Calculated properties

Formula, Symmetry, Case, Functional, Remark, Result
CrMn₃Te₈, No. 166, "two-dimensional (2D) nanosheet, 1L", rVV10, -, energy of formation -0.05 eV/atom
Pb₂GeO₄, No. 26, -, r2SCAN, doubtful: two programs disagree under PBEsol, theoretical band gap 0.53 eV
MgSc4In3, Pmma, "Ta substituting for Sc (site 2 of 2), 1 in 16", rMS-RPBEl, doubtful: it includes the strain energy of another functional's geometry, substitution energy 1.86 eV
Ba₄Se₂IBr, No. 10, "neutral I vacancy defect, 32-atom simulation cell", r2SCAN, -, mean outward shift of the defect site's first shell of neighbours -0.115 Å; largest shift of a host atom 0.120 Å
PbHf₃O₇, No. 11, -, SevenNet-l3i5+D3(BJ) (machine-learned potential), -, volume 14.5 Å³/atom
HfPt₆Cu, No. 123, -, HSE06, -, density of states within about 0.4 eV of the Fermi level 0.612 states/eV per atom
chalcopyrite CdGeP₂, -, "vanadium at the Cd position, 10% V-doped", PBEsol, -, net spin moment of the cell 3 μB; largest spin moment on one atom 1.976 μB
MoRhP, No. 62, -, HISS, -, density of states within about 0.4 eV of the Fermi level 0.214 states/eV per atom
(001) NbPtAu surface, No. 63, t_film = 9.2 Å, PBEsol, -, density of states within about 0.2 eV of the Fermi level 0.877 states/eV per atom
HfMnInS₃, No. 63, "neutral In vacancy defect, 36-atom simulation cell", r2SCAN, not the ground state, mean outward shift of the defect site's first shell of neighbours -0.022 Å; largest shift of a host atom 0.275 Å
Hf₂Co₃Ge, -, "(101̄0)-oriented film, ~9 Å thick, indexed on the ordered crystal's axes", HSE06, -, work function 3.99 eV
Ta₃Ir₂PdGaIn₂, No. 38, -, PET-OMAD-S (machine-learned potential), -, bulk modulus 198 GPa